{"formula": "Sn4In7Sr", "sg": "P-1", "xc": "r²SCAN", "electrons per atom (filled shells, In 5s)": 1.3, "band centre from the Fermi level (filled shells, In 5s) [eV]": -4.99, "electrons per atom (filled shells, In 5p)": 1.8, "band centre from the Fermi level (filled shells, In 5p) [eV]": -3.41, "electrons per atom (filled shells, Sn 5s)": 1.5, "band centre from the Fermi level (filled shells, Sn 5s) [eV]": -6.91}